DFT results

With r²SCAN, we obtain for a (1 1 2)-oriented surface of B2 La3 N3 Ni2 in No. 139 (spin-restricted) an electron work function of 2.32 eV. With r²SCAN, we obtain for the (01-11) surface of Zr6N in P-3m1 an electron work function of 3.69 eV. Calculations on a (0 1 0)-oriented surface of Er2 In1 Te1 in No. 63 with r²SCAN yield an electron work function of 3.40 eV. With rev-vdW-DF2, we obtain for a (01-15)-oriented surface of As3 Se2 in No. 166 an electron work function of 5.04 eV. Calculations on the (101) surface of AuAsTe in C2/m with r²SCAN+rVV10 yield an electron work function of 4.57 eV. Calculations on a (0 2 1)-oriented surface of thorium digermanide in No. 63 with r²SCAN yield an electron work function of 4.23 eV. Calculations on the (11-20) surface of Ti2IrGa3 in P63/mmc with r²SCAN yield an electron work function of 4.63 eV. Calculations on a (0 0 1)-oriented surface of Mg1 Pb1 Th1 in No. 139 with r²SCAN yield an electron work function of 3.10 eV. Calculations on a (1 1 1)-oriented surface of Nb1 O1 Zr3 in No. 221 with r²SCAN+rVV10 yield an electron work function of 4.26 eV. With r²SCAN, we obtain for the (301) surface of CuSbS in Pnma an electron work function of 4.76 eV. With r²SCAN, we obtain for a (0 1 1)-oriented surface of Pd5 Si1 in No. 12 an electron work function of 4.78 eV. With r²SCAN+rVV10, we obtain for a (0 1 2)-oriented surface of Ni1 Sc2 Si1 in No. 11 (spin-restricted) an electron work function of 3.49 eV.